Calculated properties

TiOSe (space group Pmmn) by DD-r2SCANH with spin-orbit coupling -> excess of the least direct gap over the band gap by DD-r2SCANH 0.19 eV
CaCO3 (space group P212121, No. 19) by DD-r2SCANH -> excess of the least direct gap over the band gap by DD-r2SCANH 0.00 eV
lead thorium oxide (PbTh3O7) (space group P21/m, No. 11) by DD-r2SCANH with spin-orbit coupling -> excess of the least direct gap over the band gap by DD-r2SCANH 0.29 eV
cesium indium chloride (CsInCl3) (space group Fm-3m, No. 225) by DD-r2SCANH with spin-orbit coupling -> excess of the least direct gap over the band gap by DD-r2SCANH 0.62 eV
Sc4N2S3 (space group C2/c) by DD-r2SCANH -> excess of the least direct gap over the band gap by DD-r2SCANH 0.11 eV
lutetium hafnium oxide (Lu2HfO5) (space group P-1, No. 2) by DD-r2SCANH with spin-orbit coupling -> excess of the least direct gap over the band gap by DD-r2SCANH 0.09 eV
RhSbO4 (space group P-421m) by DD-r2SCANH with spin-orbit coupling -> excess of the least direct gap over the band gap by DD-r2SCANH 0.03 eV
LaSeBr (space group P4/nmm) by DD-r2SCANH with spin-orbit coupling -> excess of the least direct gap over the band gap by DD-r2SCANH 0.16 eV
rhodium tantalum oxide (RhTaO4) (space group I41md, No. 109) by DD-r2SCANH with spin-orbit coupling -> excess of the least direct gap over the band gap by DD-r2SCANH 0.03 eV
SrHfO3 (space group Pnma) by DD-r2SCANH with spin-orbit coupling -> excess of the least direct gap over the band gap by DD-r2SCANH 0.00 eV
BeCO3 (space group P42/mbc) by DD-r2SCANH -> excess of the least direct gap over the band gap by DD-r2SCANH 0.01 eV
KOCN (space group R3m, No. 160) by DD-r2SCANH -> excess of the least direct gap over the band gap by DD-r2SCANH 0.25 eV
Rb2Bi2ZrSe6 (space group P-31m) by DD-r2SCANH with spin-orbit coupling -> excess of the least direct gap over the band gap by DD-r2SCANH 0.00 eV
strontium hydride (SrH2) (space group Fm-3m, No. 225) by DD-r2SCANH with spin-orbit coupling -> excess of the least direct gap over the band gap by DD-r2SCANH 2.36 eV
mercury vanadium oxide (HgV2O6) (space group C2/m, No. 12) by DD-r2SCANH with spin-orbit coupling -> excess of the least direct gap over the band gap by DD-r2SCANH 0.09 eV
sodium gold selenide (NaAuSe2) (space group P21/c, No. 14) by DD-r2SCANH with spin-orbit coupling -> excess of the least direct gap over the band gap by DD-r2SCANH 0.10 eV